DFT results

Formula & Space group & Functional & Result \\
\hline
CaLaPd$_{5}$Ge$_{2}$ & P4/mmm, no. 123 & DFT-r2SCAN & EFG tensor eigenvalue V$_{zz}$ for Ca -1.50 ×10²¹ V/m²; (V$_{xx}$ − V$_{yy}$)/V$_{zz}$ at the Ca site 0.00; size of the Ca NMR quadrupolar coupling C$_{Q}$ 1.48 MHz; maximum calcium nuclear quadrupole resonance (NQR) frequency 0.317 MHz; EFG tensor eigenvalue V$_{zz}$ for La -0.35 ×10²¹ V/m²; (V$_{xx}$ − V$_{yy}$)/V$_{zz}$ at the La site 0.00 \\
ScPd$_{5}$Al & P4/mmm, no. 123 & DFT-r2SCAN & size of the Al NMR quadrupolar coupling C$_{Q}$ 1.98 MHz; maximum aluminum nuclear quadrupole resonance (NQR) frequency 0.593 MHz \\
Sr$_{2}$CuSn$_{3}$ & Fmmm, no. 69 & DFT-r2SCAN & C$_{44}$ 21.1 GPa; C$_{55}$ 35.0 GPa; C$_{66}$ 22.4 GPa \\
NiCuZn$_{2}$ & P4/mmm, no. 123 & DFT-r2SCAN & size of the Cu NMR quadrupolar coupling C$_{Q}$ 9.15 MHz; maximum copper nuclear quadrupole resonance (NQR) frequency 4.58 MHz; EFG tensor eigenvalue V$_{zz}$ for Zn -0.91 ×10²¹ V/m²; (V$_{xx}$ − V$_{yy}$)/V$_{zz}$ at the Zn site 0.00; size of the Zn NMR quadrupolar coupling C$_{Q}$ 2.69 MHz; maximum zinc nuclear quadrupole resonance (NQR) frequency 0.807 MHz \\
BaCa2SbP & P4mm & r2SCAN+rVV10 & VB1–VB2 splitting 0.00 eV \\
LiC$_{5}$H$_{3}$O$_{4}$N$_{2}$·H$_{2}$O & P1, no. 1 & r2SCAN+rVV10 & m$_{e}$* 3.00 mₑ \\
CrF4 & C2/c & r2SCAN+U+rVV10 & electron DOS effective mass 19 mₑ; conduction band effective density of states N$_{c}$ at room temperature 2.1e+21 per cm³; energy offset of the next same-spin conduction band 0.02 eV; effective mass (holes) 38 mₑ; hole DOS mass m$_{dh}$ 24 mₑ; VB effective density of states at room temperature 2.9e+21 per cm³ \\
Pd3Au4In & Immm & DFT-r2SCAN & average net Bader charge per Pd atom -0.12 e; average net Bader charge per Au atom -0.14 e; average net Bader charge per In atom 0.92 e \\